Calculated properties

Task: estimate the DFT-PBE result for the TaNbC2(11-20) surface in #187 (7.4 Å thick).
Answer: average distance from each atom to its closest neighbor 2.086 Å, extent of the slab's atomic coordinates along the surface normal 6.013 Å and minimum interatomic distance 2.025 Å